Simulation summary

GLLB-SC predicts that delafossite CuO2Y (R-3m) has an effective mass of electrons of 0.76 m₀. DFT (PBEsol) predicts that FeCoNi2 (F-43m) has a lattice parameter a of 5.550 angstrom, a density of 9.019 g/cm3 and an average distance from each atom to its closest neighbor of 2.403 angstrom. r²SCAN+rVV10 predicts that ClPW (P-6m2) (external pressure of 1 GPa) has a density of states within about 0.2 eV of the Fermi energy of 0.584 states/eV per atom. HSE06@PBE predicts that InKP2S7 (C2) (under biaxial strain of +3% in the (010) plane, other dimensions fixed) has a calculated smallest direct gap of 3.079 eV. DFT (PBE) gives AlCu2O4Sc (P-3m1) an effective mass of electrons of 0.59 m₀. MACE-MPA-0 (machine-learned potential) gives CoNiRu (P3m1) a c44 of 113.4 GPa, a maximum phonon frequency at Γ (simulation cell) of 239.8 cm⁻¹, a ν_VRH of 0.269, a longitudinal wave velocity of the polycrystalline aggregate of 6.300 km s⁻¹, an aggregate shear-wave velocity VS of 3.541 km s⁻¹ and a Debye temperature from elastic constants of 509.6 K. HSE06@PBE predicts that Al2GaSb3 (I-4m2) has a calculated band gap of 1.3 eV. DFT-LDA gives Hf4Nb (P-3m1) (external pressure of 0.5 GPa) a lattice parameter a of 3.131 angstrom, a c lattice constant of 23.79 angstrom, a density of 13.27 g/cm3 and an average distance from each atom to its closest neighbor of 2.948 angstrom.